Simulation summary

| Formula | Case | Theory | Remark | Result |
|---|---|---|---|---|
| M-phase (P21/c) HfO2 (001) film with 6 layers of metal ions and vacuum on both sides | 2×1 lateral cell, bare surfaces | HSE06 on r2SCAN+rVV10 geometries | not checked against measurements; the k-mesh can miss a band edge | ionisation potential averaged over the two faces 8.11 eV; mean electron affinity of the two faces 2.85 eV; theoretical band gap (counting any surface states) 5.26 eV |
| free-standing Hf0.5Zr0.5O2 slab (parent phase: tetragonal P42/nmc, orientation: (101), cation layers: 3) | indexed with a = 3.6 Å, b = 3.6 Å, c = 5.2 Å, alternating Hf/Zr layers, coverage of 4 H2O per 45 Å² surface cell on each side | r2SCAN+rVV10 | not checked against measurements; it may have no barrier to the lower form; sensitive to the arrangement of H; only metastable; the k-mesh can miss a band edge | ionization energy of the surface with the higher vacuum level 5.92 eV; ionisation energy on the lower-vacuum-level side 5.89 eV; electron affinity referenced to the higher of the slab's two vacuum levels 1.07 eV; electron affinity relative to the lower of the film's two vacuum levels 1.04 eV; theoretical band gap (counting any surface states) 4.85 eV |